First-principles data

r²SCAN predicts that La5Si4 in C2/m, no. 12 has a theoretical electronic band gap of 0.0 eV.
HSE06 predicts that Sc2RuPd in Fm-3m, no. 225 has a theoretical electronic band gap of 0.0 eV.
rev-vdW-DF2 gives WNb2S6 in P-6m2 a DOS near E_F (about ±0.2 eV) of 0.589 states/eV per atom.
LDA+U+SOC gives LaYNi4Ga2 in P-6m2, no. 187 a DOS near E_F (about ±0.2 eV) of 0.622 states/eV per atom.
HSE06 predicts that Y10CdAg in Pmmm, no. 47 has a theoretical electronic band gap of 0.0 eV.
WC gives Ag2CuSn9 in C2/m, no. 12 (at the lattice parameters of Ag2CuIn9) a DOS near E_F (about ±0.4 eV) of 0.417 states/eV per atom.
PET-MAD-S 1.6 (machine-learned potential) gives U2Ta in P6/mmm, no. 191 a lowest optical phonon frequency at Γ (imaginary shown as negative) of 37.27 cm^-1.
HSE06 predicts that Sb3Se3O in P6_3/m, no. 176 (remark: doubtful) has a DOS near E_F (about ±0.4 eV) of 0.206 states/eV per atom.
PBEsol predicts that CoCuAs in P4/nmm, no. 129 has an elastic constant C44 of -6.40 GPa and a highest spin magnetic moment among all atomic sites of 0.129 Bohr magnetons.
PBEsol gives Li2Ga2S3Te in C2, no. 5 a G_VRH of 19.11 GPa, a modulus of elasticity (Hill average) of 49.61 GPa, a Hill-averaged Poisson ratio of 0.298, a longitudinal acoustic velocity (polycrystalline average) of 4.296 km s⁻¹ and an aggregate shear-wave velocity V_S of 2.305 km s⁻¹.
BEEF-vdW predicts that MoPt3S8 in C2/m, no. 12 has a DOS near E_F (about ±0.4 eV) of 0.313 states/eV per atom.
r²SCAN predicts that Ca2Ir3Sn in R-3m has a density of 11.16 g/cm^3, a nearest-neighbor distance averaged over all atoms of 2.842 angstrom, a unit-cell parameter a of 5.568 angstrom, a c-axis length of 12.90 angstrom and an average Sn-site bond length (6 nearest neighbors) of 2.684 angstrom.
r²SCAN gives TiCo2RuSi5 in P3m1, no. 156 a cell volume per atom of 14 Å³ per atom.
r²SCAN predicts that W5S8 in C2/m, no. 12 has a cell volume per atom of 17 Å³ per atom.
MS-PBEl gives Zr2MnIr2CuAl2 in Fmm2 (remark: doubtful: it includes the strain energy of another functional's geometry) a heat of formation of -0.6 eV/atom.
r²SCAN gives Re4Se5Te3 in P3m1 (remark: doubtful: it includes the strain energy of another functional's geometry) a heat of formation of 0.0 eV/atom.
MACE-MPA-0 (machine-learned potential) predicts that Nb6PdGa in P3, no. 143 has a heat of formation of -0.2 eV/atom.
HSE06 predicts that In2Ga3P5 in Imm2, no. 44 (biaxial ε_∥ = -0.8%, (100) plane) has a theoretical electronic band gap of 2.0 eV. In experiments on Ga0.6In0.4P (alloy, F-43m), the optical gap is 1.85 eV (approximate, 3.5-4 nm film made by ion implantation on GaP(111), optical absorption).
vdW-DF-cx gives CaPb2Hf3O9 in Cmmm, no. 65 (under an applied pressure of 3 GPa) an electron effective mass m* of 0.56 m₀.
vdW-DF-cx predicts that FeBiO4 in I4_1/a, no. 88 has a net magnetization of 0.5 μB/atom.
TASK predicts that carbon oxysulfide (COS) in R3m, no. 160 has a hole eff. mass (directional harmonic avg.) of 5.140 m₀.
r²SCAN predicts that In2AlAsSb2 in F222, no. 22 (+1% [001] uniaxial strain) has a cell volume per atom of 25 Å³ per atom.
ωB97X predicts that Cu4CdHgI8 in Amm2, no. 38 has a theoretical E_g^dir of 6.435 eV.
r²SCAN gives CoPt6In in P4/mmm, no. 123 ((001) plane strained biaxially by +1%, remaining dimensions unchanged) (remark: not the ground state) a DOS near E_F (about ±0.2 eV) of 0.789 states/eV per atom, a near-E_F spin polarization of 5.27 %, a highest spin magnetic moment among all atomic sites of 2.370 Bohr magnetons, a strain energy of 4.508 meV atom⁻¹ and an average in-plane stress (tensile positive) of 4.694 GPa.